DFT results

* In3Ga5P5As3 (Pmm2), neutral As vacancy (next to 4 In), 32-atom cell, from the pure elements: DFT-PBEsol (remark: doubtful) E_f 1.9 eV
* MoVS₂Se₂ (P-6m2, no. 187), neutral selenium antisite on the molybdenum site (Se_Mo), 24-atom cell, from the pure elements: PET-OMat-S (machine-learned potential) (remark: doubtful: it includes the strain energy of another functional's geometry) E_f 4.9 eV
* Ca-V-Ir compound Ca₂VIr₃ (P6₃/mmc, no. 194), neutral calcium vacancy (Vac_Ca), 36-atom cell, from the pure elements: DFT-HSE06 (remark: doubtful: it includes the strain energy of another functional's geometry) E_f 2.8 eV
* Hf-Ti-In-Al compound HfTiInAl (P4mm, no. 99), neutral indium vacancy (V_In), 32-atom cell, from the pure elements: r²SCAN+SOC (remark: doubtful: it includes the strain energy of another functional's geometry) E_f 2.3 eV
* Pd₂InO₄ (palladium indium oxide) (I4₁/a, no. 88), neutral indium vacancy (V_In), 28-atom cell, from the pure elements: DFT-r2SCAN E_f 8.1 eV
* Sn3Si5 (P-4m2), neutral Si vacancy (next to 2 Si and 2 Sn), 32-atom cell, Sn-rich: MS0 (remark: doubtful: it includes the strain energy of another functional's geometry) E_f 3.0 eV
* La-Fe-Al compound LaFeAl₁₁ (P-1, no. 2), neutral lanthanum antisite on the aluminum site (La_Al) (next to 8 Al and 1 Fe), 26-atom cell, from the pure elements: DFT-r2SCAN E_f 1.8 eV
* Ga4Te2SeS, neutral Ga vacancy (site 7 of 8) in a sheet, 32-atom cell, from the pure elements: PBEsol+D3(BJ) (remark: doubtful: it includes the strain energy of another functional's geometry) E_f 2.8 eV